| Formula | Symmetry | Functional | D(E) averaged from about 0.2 eV below to about 0.2 eV above E_F [states/eV per atom] |
|---|---|---|---|
| CGeSi6 | R3m | r2SCAN | 0.044 |